Computed values

At the r²SCAN+rVV10 level, SrGe2I6 [C2/m] shows an average distance from I to its 3 nearest neighbors of 3.099 Å.

At the DFT (PBEsol) level, LiBaBiI5Cl [P1] shows an average distance from I to its 3 nearest neighbors of 3.162 Å.

At the DFT (PBEsol) level, LiBaBiICl5 [P1] shows an average distance from I to its 3 nearest neighbors of 3.301 Å.

According to r²SCAN+D3(BJ), Y2OI2 [C2/m] has an average distance from I to its 3 nearest neighbors of 3.124 Å.